La$_{2}$IrGa$_{2}$ intermetallic (space group C2/m, #12)
functional: r2SCAN
real part of the dielectric function at 633 nm: 0.69
imaginary part of the relative permittivity at 633 nm: 18

cesium bismuth vanadium oxide (Cs$_{3}$BiV$_{2}$O$_{8}$) (space group P$\bar{3}$m1, #164)
functional: r2SCAN
C$_{11}$: 102 GPa
C$_{12}$: 37.7 GPa
C$_{13}$: 26.4 GPa
C$_{33}$: 57.1 GPa
C$_{44}$: 12.2 GPa
C$_{14}$: -8.9 GPa

barium rhodium nitride (BaRhN) (space group P4$_{2}$/mmc, #131)
functional: r2SCAN
R(450 nm): 40 %
R(550 nm): 30 %
R(633 nm): 44 %
R(650 nm): 46 %

Fe9Ti7O24 (space group P1)
functional: r2SCAN+U
spin splitting between the valence band edges: 0.09 eV
energy of the other spin channel's band edge above the conduction band minimum: 0.40 eV

calcium indium sulfide (CaIn$_{5}$S$_{8}$) (space group F$\bar{4}$3m, #216)
functional: r2SCAN+rVV10
real part of the dielectric function at 633 nm: 5.2
imaginary part of the relative permittivity at 633 nm: 0.11

CaSnF6 (space group P312)
functional: r2SCAN
rigidity modulus: 17.8 GPa
Young's modulus E: 45.3 GPa
ν: 0.27
D$_{calc}$: 3.72 g/cm3
inverse volume compressibility: 30.1 GPa
universal elastic anisotropy index: 4.6

Zr5Ti4Ir4 (space group I4/m)
functional: r2SCAN
density of states at the Fermi level with spin-orbit coupling: 0.71 per eV per atom
cohesive energy with SOC: 6.25 eV atom⁻¹

magnesium manganese telluride (Mg$_{3}$MnTe$_{4}$) (space group Pmn2$_{1}$, #31)
functional: r2SCAN+rVV10
total magnetic moment per atom: 0.00 μ_B/atom

cesium titanium phosphide (Cs$_{2}$TiP$_{2}$) (space group Ibam, #72)
functional: r2SCAN+rVV10
electron band mass: 1.10 m0

CaLaRh intermetallic (space group R$\bar{3}$m, #166)
functional: r2SCAN+rVV10
ε″ (interband, 3 eV): 9.4
ε″ (interband, 5 eV): 4.6

ZnS$_{2}$O$_{7}$ (space group P$\bar{1}$, #2)
functional: r2SCAN
m$_{e}$* at 18° from the (010) plane normal: 0.54 m0
m$_{e}$* at 20° from a: 0.57 m0
electron effective mass m$_{e}$* at 15° from the (001) normal: 0.59 m0

lithium scandium niobium nitride (LiSc$_{2}$NbN$_{4}$) (space group Fmm2, #42)
functional: r2SCAN
calculated E$_{g}$ (direct): 1.39 eV